DFT results

r2SCAN+rVV10 gives the reaction La-O + CH3OH → La-OCH3 + H-O of one molecule with one La-O bond in amorphous La2Si2O7 (at one 2.36 Å bond picked for a low transition state, with the attacked La bonded to 6 O, and the leaving O to 1 Si and 2 La at angles of 101° and 165° to the bond, at the transition state) (remark: a learned potential made the glass; other bonds change too) a partial charge of the attacked lanthanum from Bader analysis of 2.14 e, a Bader charge of the leaving oxygen of -1.53 e, a Bader effective charge of the O atom originating from the molecule of -1.23 e and a net atomic charge of the transferred H from Bader analysis of 0.64 e.

DD-PBE0 on HSE06 geometries predicts that W on Hf's site next to a vacancy of Hf in HfZrO4 in Pc (polar orthorhombic phase, Hf and Zr in alternate (001) planes, charge -1, spin 1/2, about C1 symmetry, nucleus: O with 2 Zr at 2.15 to 2.28 Å, 2 Hf at 2.17 to 2.25 Å and 1 O at 2.23 Å, 2.23 Å from the atom with the most spin) (remark: this charge is never the stable one) has a ¹⁷O Fermi contact term of -45.0 MHz, a ¹⁷O dipolar hyperfine coupling T (A∥ = a_iso + 2T) of -26.8 MHz, a ¹⁷O nuclear quadrupole coupling e²Qq/h of -2.05 MHz and a net spin within the atom's Voronoi cell of 0.157 electrons.

DFT (r2SCAN) gives Ir interstitial migration in Ni3Si in Pm-3m (remark: not checked against measurements) an E_m in the (100) plane of 1.39 eV, a migration energy for three-dimensional diffusion of 1.46 eV and a solution energy at the highest saddle point, relative to bulk Ir of 5.35 eV.

hybrid DFT (HSE06) gives a Ge-vacancy complex (V_{C}–Ge_{C}) in C in Fd-3m (charge 0, spin 1, about D3d symmetry, nucleus: Ge with 6 C at 2.02 to 2.03 Å, part of the defect, 2.02 Å from the atom with the most spin) (remark: the isotropic part lacks core polarization) a germanium-73 hyperfine tensor eigenvalue closest to zero of 56.1 MHz, a ⁷³Ge principal hyperfine coupling constant of intermediate magnitude of 58.9 MHz and a largest-magnitude principal value of the ⁷³Ge hyperfine tensor of 58.9 MHz.

HSE06 ΔSCF on r2SCAN+rVV10 geometries predicts that a C atom (in a molecule with no bond to the surface; bonded to O and 2 C; one of 4 alike) of intact adsorbed Pd(acac)2 on SiO2(101) (α-cristobalite, single SiOH: 4.9 nm⁻²) (at a coverage of 0.61/nm²) (remark: not checked against measurements) has a core-level C 1s binding-energy shift (relative to C bonded to O and 2 C in gaseous Pd(acac)2) of 0.61 eV.

PBEsol ΔSCF on r2SCAN+rVV10 geometries predicts that a surface Zn atom (bonded to 3 O, and to C of the adsorbate; 1.1 Å below the adsorbate-free surface's top heavy atom) beside intact adsorbed C2H4 on hydroxylated wurtzite ZnO(0001) surface with 5.6 OH per nm² in bridge sites (at a coverage of 0.92/nm²) (remark: the slab has an unscreened polarization field; the slab's own field lowers the top's lines by roughly 0.2 eV against the substrate's; its calibration, in a metal, may not carry over; a bond of the surface opens) has an E_B(Zn 2p3/2) (adsorbate-free surface E_vac = 0, calibrated to one experimental line) of 1023.77 eV.

optB88-vdW//rev-vdW-DF2 gives CH2CHCH adsorbed on Si-terminated MnP-type RhSi(011) (axes b < a < c) precovered with 6.3 Cl per nm² (slab cell with a surface area of 1.58 nm²) (remark: the same calculation in rev-vdW-DF2 missed its lab check on clean surfaces) a reaction energy of formation from gaseous CH4 and gaseous H2 of 3.05 eV and a coverage-induced change in adsorption energy from the clean surface (positive if weaker) of 0.52 eV.

r2SCAN on HSE06 geometries predicts that Se on O's site in monoclinic HfO2 in P21/c (charge -1, spin 1/2, on the O site with 3 Hf at a mean 2.08 Å, about C1 symmetry, nucleus: Hf with 7 O at 2.05 to 2.27 Å, 5.53 Å from the atom with the most spin) has a net spin within the atom's Voronoi cell of 0.007 electrons.